{"compound": "tetragonal ordered Sn0.1Si0.4Ge0.5", "space_group": "I-4, #82", "method": "GFN1-xTB (tight binding)", "V/N [Å³ per atom]": 23.8}
{"compound": "monoclinic ordered ZnS0.5Se0.5", "space_group": "Cm, #8", "system": "(100)-plane biaxial strain: -0.5%", "method": "PBEsol", "electron band mass [m₀]": 0.13}
{"compound": "cubic FeCoPd2", "space_group": "Fm-3m, #225", "method": "PBEsol", "magnetic moment per atom [Bohr magnetons per atom]": 1.39}
{"compound": "Ag2In2Si", "space_group": "Cm", "system": "at 16 GPa", "method": "PET-MAD-S 1.6 (machine-learned potential)", "V/N [Å³ per atom]": 16.7}
{"compound": "hexagonal PdNi3In2", "space_group": "P-6m2, #187", "method": "PBE", "N(E) within ~0.2 eV of EF [states/eV per atom]": 0.938}
{"compound": "rhombohedral ordered SnS1.25Se0.75", "space_group": "R3m, #160", "system": "-0.75% axial strain in the [1-100] direction", "method": "r2SCAN", "V/N [Å³ per atom]": 24.9}
{"compound": "Cd3SSe2", "space_group": "P-3m1", "method": "LDA", "remark": "without LO-TO splitting", "highest phonon wavenumber at q = 0 (without LO–TO splitting) [cm^-1]": 227}
{"compound": "SnSSe", "space_group": "P-3m1", "method": "GW (G0W0@PBE)", "calculated direct gap Eg,dir [eV]": 1.717}
{"compound": "cubic KAgO", "space_group": "F-43m, #216", "method": "rSCAN", "remark": "doubtful: so small a gap may close between the k-points", "calculated electronic band gap [eV]": 0.05}
{"compound": "Mn2AsPS6", "system": "ultrathin sheet, in-plane εxx = εyy = +1.5%", "method": "PBEsol", "remark": "doubtful", "E_vac − E_VBM [eV]": 4.93}
{"compound": "cubic Tb4IrNi6Ge6", "space_group": "Im-3m, #229", "method": "PBE", "E_f [eV per atom]": -0.68}
{"compound": "Sr2BiTaO6", "space_group": "P4/mmm", "method": "PBEsol", "N(E) within ~0.2 eV of EF [states/eV per atom]": 0.095}
{"compound": "Cd2SnSiO6", "space_group": "R3", "system": "-3.6% biaxial strain in the (10-10) plane", "method": "r2SCAN", "calculated direct gap Eg,dir [eV]": 2.482}
{"compound": "Ga3Al3N4As2", "space_group": "Pmm2", "system": "-1% uniaxial strain along [010]", "method": "PET-MAD-S 1.6 (machine-learned potential)", "energy relative to the unstrained structure [meV/atom]": 0.619, "uniaxial stress (tension positive) [GPa]": -1.377}
{"compound": "orthorhombic Mg3FeB8", "space_group": "Cmmm, #65", "method": "PET-OMat-S (machine-learned potential)", "V/N [Å³ per atom]": 8.9}
{"compound": "tetragonal Sc4AlGaN6", "space_group": "P4/nmm, #129", "method": "PET-OMAD-S (machine-learned potential)", "V/N [Å³ per atom]": 10.5}
{"compound": "α-HfNBr", "system": "external pressure of 6 GPa", "method": "GLLB-SC", "calculated electronic band gap [eV]": 3.72}
{"compound": "trigonal NiCo2Al2", "space_group": "P3m1, #156", "method": "LAK", "remark": "doubtful: it includes the strain energy of another functional's geometry", "E_f [eV per atom]": -0.07}
{"compound": "trigonal Cd3SeTe2", "space_group": "P3m1, #156", "method": "PBE", "c33 [GPa]": 63.94, "c44 [GPa]": 11.89, "ν_VRH": 0.340, "longitudinal sound velocity vl (polycrystalline) [km s⁻¹]": 3.206, "transverse wave speed cT in a polycrystalline solid [km s⁻¹]": 1.581, "elastic Debye temperature θD [K]": 163.0}
{"compound": "monoclinic Ga6PNAs3Sb", "space_group": "Cm, #8", "method": "MACE-MPA-0 (machine-learned potential)", "V/N [Å³ per atom]": 21.8}
{"compound": "monoclinic Ge4SSe2Te", "space_group": "Pm, #6", "method": "rev-vdW-DF2", "V/N [Å³ per atom]": 24.1}
{"compound": "orthorhombic Al3PAs2", "space_group": "Imm2, #44", "system": "+1% axial strain in the [010] direction", "method": "GFN1-xTB (tight binding)", "energy relative to the unstrained structure [meV/atom]": 0.567, "uniaxial stress (tension positive) [GPa]": 0.834}
{"compound": "orthorhombic ScPb2NbO6", "space_group": "Pmm2, #25", "system": "+1.6% axial strain in the [010] direction", "method": "PBEsol", "remark": "doubtful", "directionally averaged hole effective mass (harmonic mean) [m₀]": 0.525}
{"compound": "Sn3C5", "space_group": "P-43m", "method": "LAK", "E_f [eV per atom]": 1.23}